| crystal | space group | theory | average volume per atom [Å3/atom] |
|---|---|---|---|
| trigonal Li<sub>3</sub>Nb<sub>6</sub>O<sub>11</sub> | P-3m1, no. 164 | DFT (r2SCAN) | 11.6 |
| La5As4S | Immm | DFT (r2SCAN) | 28.9 |